Crystal & System & Theory & Remark & Result \\
\hline
α-cristobalite SiO2(101) surface with 4.9 single silanol groups per nm² & C atom (in C4H12NOSi; bonded to 3 H and Si) of the adsorbed product of the step O-SiMe2(NMe2)* + N2O → O-SiMe(NMe2)(OMe)* + N2 (earlier: SiMe2(NMe2)2 binds at O-H and loses NMe2 as HNMe2), surface coverage 0.61 nm⁻² & r2SCAN ΔSCF on r2SCAN+rVV10 geometries & its lab check passed, but had no case like this; the product may have lower forms & BE(C 1s) relative to E_vac of the surface prior to adsorption (single-line experimental calibration) 290.39 eV \\
bare Ru(0001) surface & C atom (in C3H7Cl2Si; bonded to 2 H and 2 C) of reacted Si(nPr)Cl3 (split into C3H7Cl2Si (on Ru) and Cl (on Ru)), surface coverage 0.99 nm⁻² & RPBE ΔSCF on r2SCAN+rVV10 geometries & its lab check passed, but had no case like this; other products may be lower & binding energy of the C 1s photoemission line (zero at the Fermi level, calibrated using one measured line) 284.55 eV \\
hydroxylated monoclinic HfO2(001), with 7.6 bridging OH per nm² & C atom (in C9H24HfN3; bonded to 3 H and N; one of 3 alike) of the adsorbed product of the step O-H* + Hf(NEtMe)4 → O-Hf(NEtMe)3* + HNEtMe, coverage 0.95 per nm² & r2SCAN ΔSCF on r2SCAN+rVV10 geometries & its lab check passed, but had no case like this; the product may have lower forms & BE(C 1s) relative to E_vac of the surface prior to adsorption (single-line experimental calibration) 290.10 eV \\